Calculated properties

- bare Ir(111), Ga atom (bonded to 3 C) of intact adsorbed GaMe3, coverage 0.98 per nm²: r2SCAN ΔSCF on r2SCAN+rVV10 geometries (remark: not checked against measurements; at best metastable, as a reacted form is lower) initial-state part of the Ga 2p3/2 shift (relative to Ga bonded to 3 C in gaseous GaMe3, after adding the adsorbate-free surface's work function) 1.55 eV
- TiN(100) (clean surface), Ga atom (bonded to 3 C, and to N of the surface) of intact adsorbed GaEt3, adsorbate coverage of 0.86 per nm²: r2SCAN ΔSCF on r2SCAN+rVV10 geometries (remark: not checked against measurements) initial-state part of the Ga 2p3/2 shift (relative to Ga bonded to 3 C in gaseous GaEt3, after adding the adsorbate-free surface's work function) -0.58 eV